First-principles data

* HNEtMe adsorbed on bare monoclinic ZrO2(-111), coverage 0.75 per nm², intact: r2SCAN+rVV10 minimum N-Zr distance between adsorbate N and surface Zr 2.44 Å, largest C-N bond length change, adsorbed minus free molecule 0.028 Å